DFT results

## LiSr2Mg2N3 (P63/mmc)
PBEsol, Reuss's bound at 300 K results
bulk modulus in the Reuss approximation at 300 K calculated with the PBEsol functional: 83 GPa